Simulation summary

Compound; Space group; System; Functional; Remark; ²⁵Mg NQCC [MHz]; η_Q; Voronoi spin population of the atom [electrons]; s contribution to the site's PAW-sphere spin magnetisation [electrons]; PAW-sphere p spin population of the atom [electrons]; N_d↑ − N_d↓ in the atom's PAW sphere [electrons]
magnesium monoxide; #225; missing Mg atom (VMg), charge +2, spin 2, about D4h symmetry, nucleus: Mg with 6 O at 2.00 to 2.25 Å, 2.25 Å from the atom with the most spin, mean of 4 alike; HSE06; HSE06, which gave the structure, may spread the hole too far; 5.57; 0.17; 0.006; -0.002; 0.001; 0.002